Calculated properties

Task: estimate the PBE result for α-quartz SiO₂ (+0.5% biaxial strain parallel to (0001)).
Answer: electron band mass 0.77 mₑ
In experiments on SiO2 (amorphous), the electron mass is 0.5 m_e (film, tunnelling effective mass, thermally grown thin oxide, Fowler-Nordheim tunnelling).

Q: What does PBE+rVV10L give for NaLiI₂O₆ (Pc, no. 7)?
A: The electron band mass is 0.83 mₑ.

Q: What does PBEsol give for tetragonal ZrO₂ (+2% [110] uniaxial strain)?
A: The electron band mass is 0.75 mₑ.

Task: estimate the PBE result for Al₂PAs (R3m, no. 160).
Answer: electron band mass 0.33 mₑ

Task: estimate the r²SCAN+D4 result for GaB₇N₈ (Imm2, no. 44).
Answer: electron band mass 0.63 mₑ

Q: What does PBE+D3(BJ) give for Ga5Al3S8 (P3m1) (on the lattice of Ga5Al3Se8)?
A: The electron band mass is 0.25 mₑ.

Task: estimate the PBE result for hexagonal GaP (-1.5% biaxial (0001) strain at constant perpendicular cell length).
Answer: electron band mass 0.33 mₑ
Experimentally, GaP (F-43m) has an electron mass of 0.25 m_e (n-type, cyclotron mass, B along [100], pulsed-field cyclotron resonance).

Task: estimate the PBE result for YScAlN₃ (P3m1, no. 156).
Answer: electron band mass 0.28 mₑ

Task: estimate the PBE result for Rb₃NaMg₄F₁₂ (Im-3m, no. 229) (+2.25% biaxial strain parallel to (111)).
Answer: electron band mass 0.50 mₑ

Task: estimate the r²SCAN+D3(BJ) result for InGaAlAs₃ (P3m1, no. 156).
Answer: electron band mass 0.06 mₑ

Task: estimate the LDA result for ZrBr₄ (P2/c, no. 13).
Answer: electron band mass 2.10 mₑ

Task: estimate the r²SCAN result for NaPt2S3 (R-3m).
Answer: electron band mass 0.43 mₑ